* Ru2Ni intermetallic (P-3m1, trigonal): PBE DOS near E_F (about ±0.2 eV) 1.393 states/eV per atom, ⟨v_F⟩ 3.647 10⁵ m/s
* ThCr2Si2-type BaRu2As2 (I4/mmm), (101) surface, 7.8 Å film: PBE DOS near E_F (about ±0.2 eV) 0.929 states/eV per atom
* CoTi intermetallic (Pm-3m, cubic), (110) surface, 8.3 Å thick layer: LDA (remark: doubtful) DOS near E_F (about ±0.2 eV) 0.839 states/eV per atom
* molybdenum cobalt silicide (MoCoSi) (F-43m, cubic): PBEsol DOS near E_F (about ±0.2 eV) 1.345 states/eV per atom, ⟨v_F⟩ 1.883 10⁵ m/s, spin polarization ratio near the Fermi energy 32.07 %, G_H 90.51 GPa, isotropic Young's modulus in the Voigt–Reuss–Hill (VRH) scheme 239.1 GPa, elastic modulus C11 341.4 GPa
* ZrTiCoSi2 (I-4m2): PBEsol DOS near E_F (about ±0.2 eV) 0.942 states/eV per atom, spin polarization ratio near the Fermi energy 34.03 %, largest single-site spin moment (m_max) 0.655 Bohr magnetons
* Mg3Au intermetallic (P63/mmc, hexagonal), (0001) surface, 4.3 Å thick layer: LDA+SOC DOS near E_F (about ±0.2 eV) 0.379 states/eV per atom
* ordered NbAs0.5P0.5 (Imm2, orthorhombic), (010) surface, 6.8 Å thick layer: revPBE DOS near E_F (about ±0.2 eV) 0.641 states/eV per atom
* hcp copper, (0001) surface, 8.3 Å thick layer: PBE+D3 DOS near E_F (about ±0.2 eV) 0.306 states/eV per atom
* L11 CuNi (R-3m, rhombohedral), (10-10) surface, 5.0 Å thick layer: vdW-DF-C09 DOS near E_F (about ±0.2 eV) 1.336 states/eV per atom
* GaAl2 intermetallic (I4/mmm, tetragonal), (001) surface, 11.7 Å thick layer: SCAN (remark: doubtful) DOS near E_F (about ±0.2 eV) 0.382 states/eV per atom
* CaMg intermetallic (R-3m, rhombohedral), (11-20) surface, 7.4 Å thick layer: PBE DOS near E_F (about ±0.2 eV) 1.096 states/eV per atom
* FeS (P4/nmm), sheet, 1 layer: PBE+D3(BJ) DOS near E_F (about ±0.2 eV) 0.514 states/eV per atom
* palladium nickel silicide (PdNiSi2) (Pmc21, orthorhombic), (010) surface, 5.8 Å thick layer: PBE DOS near E_F (about ±0.2 eV) 0.542 states/eV per atom
* ε-dititanium nitride: r2SCAN DOS near E_F (about ±0.2 eV) 0.464 states/eV per atom
* Au (Fm-3m), (001) surface, 8.3 Å film: rSCAN DOS near E_F (about ±0.2 eV) 0.267 states/eV per atom
* ω-zirconium, (0001) surface, 14.7 Å thick layer: r2SCAN DOS near E_F (about ±0.2 eV) 0.952 states/eV per atom
* RuNi intermetallic (R-3m, rhombohedral), (10-10) surface, 4.5 Å thick layer: PBE DOS near E_F (about ±0.2 eV) 2.029 states/eV per atom
* PdTe2 (P-3m1): PBE DOS near E_F (about ±0.2 eV) 0.501 states/eV per atom
* RuNiAl2 (P4/mmm), (110) surface, 6.3 Å film: PBEsol DOS near E_F (about ±0.2 eV) 0.509 states/eV per atom
* NiTi, (010) film, about 10 Å thick, with Co for the outermost Ni: PBEsol DOS near E_F (about ±0.2 eV) 1.086 states/eV per atom
* PdSn (Pnma): r2SCAN DOS near E_F (about ±0.2 eV) 0.226 states/eV per atom
* CoPd (P-6m2), (11-20) surface, 6.6 Å film: PBE DOS near E_F (about ±0.2 eV) 1.292 states/eV per atom, spin polarization ratio near the Fermi energy -74.06 %, largest single-site spin moment (m_max) 2.011 Bohr magnetons
* hafnium zirconium titanium nitride (Hf2ZrTi2N5) (Imm2, orthorhombic), (010) surface, 4.4 Å thick layer: PBEsol DOS near E_F (about ±0.2 eV) 0.566 states/eV per atom
* scandium vanadium boride (ScVB2) (P21/m, monoclinic), (010) surface, 7.6 Å thick layer: PBEsol DOS near E_F (about ±0.2 eV) 0.736 states/eV per atom